DFT results

AsCa₂I (P3m1, no. 156), Sn on the As site, 11.1% Sn; PBE0 (remark: doubtful); calculated largest gap near E_F: 1.591 eV